Calculated properties

1. Ni2SrAs2 in I4/mmm, structure optimized with r2SCAN: PBEsol + Boltzmann transport with a constant relaxation time (remark: the same calculation in r2SCAN missed its lab check on Hall coefficients for a constant mean free path; so anisotropic that a polycrystal's value can lie far from the mean) low-field Hall coefficient R_0 for H ∥ a at T = 295 K 1.18 ×10⁻¹⁰ m³/C, ordinary Hall resistivity per unit field ρ_H/B at 295 K for weak B along c (negative for electron-like conduction) -1.08 ×10⁻¹⁰ m³/C, direction-averaged initial slope dρ_H/dB of the ordinary Hall resistivity at 295 K (negative if electron-like) 0.423 ×10⁻¹⁰ m³/C
2. Dy2O3 in Ia-3, C on O's site: G0W0@r2SCAN + r2SCAN relaxation energies (remark: the host's gap may be too narrow; not converged with the cell's size; not checked against measurements; 4f levels left out) (−1/−2) charge transition level above the VBM 4.34 eV